{"formula": "Pd substituted for one Si atom 5.4 Å below the Si-terminated C49-TiSi2(021) surface", "case": "b the longest axis and a the shortest", "xc": "BEEF-vdW on rescaled rev-vdW-DF2 geometries", "remark": "the same calculation in rev-vdW-DF2 missed its lab check on pure metals; the real surface would probably be partly covered by its own adatoms", "formation energy of substitutional Pd on the Si site (referenced to the elemental solids) [eV]": 0.68}
{"formula": "substitutional Pd at the Ni site 1.4 Å below the Al-terminated NiAl(100) surface", "xc": "RPBE on rescaled rev-vdW-DF2 geometries", "remark": "the same calculation in rev-vdW-DF2 missed its lab check on pure metals; the clean slab may be magnetic", "Pd_Ni defect formation energy (μ_Pd from solid Pd, μ_Ni from ferromagnetic bulk Ni) [eV]": -0.24}
{"formula": "H in place of one Mo atom 4.0 Å below the stepped Mo(321) surface", "case": "H sits at the side of the vacancy, whose formation is included", "xc": "rev-vdW-DF2", "remark": "this method missed its lab check on pure metals", "substitutional formation energy of H on the Mo site relative to ½ H2(g) and bulk Mo [eV]": 2.51}
{"formula": "Ta in place of one Si atom 3.8 Å below the Co/Si-terminated CoSi2(110) surface", "xc": "r2SCAN+rVV10 on rescaled rev-vdW-DF2 geometries", "remark": "the same calculation in rev-vdW-DF2 missed its lab check on pure metals", "formation energy of substitutional Ta on the Si site (referenced to the elemental solids) [eV]": 0.62}
{"formula": "Si/Ti-terminated TiSi(210) with one Si atom 3.4 Å below the surface replaced by Ru", "case": "axis convention b < c < a", "xc": "rev-vdW-DF2", "remark": "this method missed its lab check on pure metals", "formation energy of substitutional Ru on the Si site (referenced to the elemental solids) [eV]": 1.39, "energy change on moving the impurity to this site from an equivalent site 5.0 Å below the surface [eV]": -0.14}
{"formula": "Si/Ti-terminated Ti5Si3(0001) with one Si atom 5.1 Å below the surface replaced by Zr", "xc": "BEEF-vdW on rescaled rev-vdW-DF2 geometries", "remark": "the same calculation in rev-vdW-DF2 missed its lab check on pure metals", "formation energy of substitutional Zr on the Si site (referenced to the elemental solids) [eV]": 3.93}
{"formula": "Ir substituting for one Mo atom at a depth of 1.2 Å in Si-terminated hexagonal MoSi2(10-11)", "xc": "BEEF-vdW on rescaled rev-vdW-DF2 geometries", "remark": "the same calculation in rev-vdW-DF2 missed its lab check on pure metals", "formation energy of substitutional Ir on the Mo site (referenced to the elemental solids) [eV]": -0.30, "energy change on moving the impurity to this site from an equivalent site 4.6 Å below the surface [eV]": -0.93}
{"formula": "substitutional Br replacing one Ti atom at a depth of 4.2 Å beneath the TiN(100) surface", "xc": "rev-vdW-DF2", "remark": "this method missed its lab check on pure metals", "E_f(Br_Ti) vs. HBr(g) − 0.5 H2(g) and solid Ti [eV]": 9.84}